{"compound": "YFe3Ga2", "space_group": "P6/mmm", "method": "r2SCAN meta-GGA", "perceptual lightness L*": 78, "CIE 1976 a* coordinate": -1, "b* coordinate in CIELAB colour space": 5, "chroma in the CIE L*a*b* colour space": 5}
{"compound": "La1 Se8 Zr4", "space_group": "R-3m, no. 166", "method": "r²SCAN+rVV10", "perceptual lightness L*": 69, "CIE 1976 a* coordinate": -13, "b* coordinate in CIELAB colour space": 12, "chroma in the CIE L*a*b* colour space": 18}
{"compound": "orthorhombic Cu3Ge", "method": "r2SCAN meta-GGA", "perceptual lightness L*": 78, "CIE 1976 a* coordinate": -1, "b* coordinate in CIELAB colour space": -6, "chroma in the CIE L*a*b* colour space": 6}
{"compound": "Ba1 In1 Rh1", "space_group": "P213, no. 198", "method": "r2SCAN meta-GGA", "perceptual lightness L*": 77, "CIE 1976 a* coordinate": -1, "b* coordinate in CIELAB colour space": 7, "chroma in the CIE L*a*b* colour space": 7}
{"compound": "Cu1 N1 Y2", "space_group": "Cmcm, no. 63", "method": "r2SCAN meta-GGA", "perceptual lightness L*": 67, "CIE 1976 a* coordinate": 2, "b* coordinate in CIELAB colour space": -5, "chroma in the CIE L*a*b* colour space": 5}
{"compound": "Y3Pt3Al8", "space_group": "C2/m", "method": "r2SCAN meta-GGA", "perceptual lightness L*": 78, "CIE 1976 a* coordinate": 2, "b* coordinate in CIELAB colour space": 2, "chroma in the CIE L*a*b* colour space": 2}
{"compound": "tetragonal Pt3Al", "space_group": "P4/mbm, no. 127", "method": "r2SCAN meta-GGA", "perceptual lightness L*": 81, "CIE 1976 a* coordinate": 2, "b* coordinate in CIELAB colour space": -4, "chroma in the CIE L*a*b* colour space": 4}
{"compound": "Ag1 Al5 Sc6", "space_group": "Cmmm, no. 65", "method": "r2SCAN meta-GGA", "perceptual lightness L*": 80, "CIE 1976 a* coordinate": 1, "b* coordinate in CIELAB colour space": 5, "chroma in the CIE L*a*b* colour space": 5}
{"compound": "Au1 Cu2 Pt3", "space_group": "P-3m1, no. 164", "method": "r2SCAN meta-GGA", "perceptual lightness L*": 85, "CIE 1976 a* coordinate": 0.00, "b* coordinate in CIELAB colour space": 5, "chroma in the CIE L*a*b* colour space": 5}
{"compound": "Au3Sn2", "space_group": "Fdd2", "method": "r2SCAN meta-GGA", "perceptual lightness L*": 90, "CIE 1976 a* coordinate": -1, "b* coordinate in CIELAB colour space": 1, "chroma in the CIE L*a*b* colour space": 1}
{"compound": "Au4 Ca2 Zn5", "space_group": "Fmmm, no. 69", "method": "r2SCAN meta-GGA", "perceptual lightness L*": 82, "CIE 1976 a* coordinate": 1, "b* coordinate in CIELAB colour space": 2, "chroma in the CIE L*a*b* colour space": 2}
{"compound": "Ga2 Pd5 Sc1", "space_group": "I4/mmm, no. 139", "method": "r2SCAN meta-GGA", "perceptual lightness L*": 77, "CIE 1976 a* coordinate": 1, "b* coordinate in CIELAB colour space": -6, "chroma in the CIE L*a*b* colour space": 6}